Simulation summary

r2SCAN+rVV10 predicts that the etch step (*O)3SiH + HF(g) + H2O(g) → (*O)2SiHF + *OH + H2O(g) (HF breaking the Si-O back bond, with H2O as the proton's relay) on α-cristobalite SiO₂(101) surface with 4.9 single silanols/nm² (1.63 nm² cell) (remark: not checked against measurements) has a combined adsorption energy E_ads of both molecules in the pre-reaction complex (negative if favourable) of -1.36 eV, a reaction energy from separated reactants to separated products of -0.02 eV, a reaction energy ΔE at the most favourable site found (isolated reactants to isolated products) of -0.51 eV and a ΔE_rxn from isolated reactants to adsorbed products (before desorption) of -0.55 eV. r2SCAN+rVV10 predicts that the etch step (*Ge)2(*SiH)SiF + HF(g) + H2O(g) → (*Ge)(*SiH)SiF2 + *GeH + H2O(g) (HF breaking the Si-Ge back bond, with H2O as the proton's relay; Ge in place of two of the site's Si neighbours) on H-terminated Si(100)-(2×1), one H per dimer atom (1.18 nm² cell) (remark: not checked against measurements) has a combined adsorption energy of the two reactant molecules before reaction (negative = exothermic) of -0.90 eV, a reaction energy from the separated reactants to the separated products of -0.76 eV, an energy of reaction from the isolated reactants to the adsorbed products, without desorption of -1.11 eV and an energy to desorb the gaseous product of 0.35 eV.